Task: estimate the r²SCAN+D3(BJ) result for Bi3SbSe3Te3 in Cm.
Answer: average distance d_avg from Sb to the 6 nearest atoms 3.004 Å and average distance d_avg from Bi to the 6 nearest atoms 3.057 Å

Task: estimate the PBE+D3(BJ) result for BiSbAs2SeTe5 in Cm.
Answer: average distance d_avg from Sb to the 6 nearest atoms 3.001 Å and average distance d_avg from As to the 6 nearest atoms 2.952 Å

Task: estimate the PBE result for GaSc2SbSeTe5 in Pm.
Answer: average distance d_avg from Sb to the 6 nearest atoms 3.058 Å and average distance d_avg from Sc to the 6 nearest atoms 2.900 Å

Task: estimate the PBE+D3(BJ) result for BiSbTe3 in C2/m.
Answer: average distance d_avg from Sb to the 6 nearest atoms 3.098 Å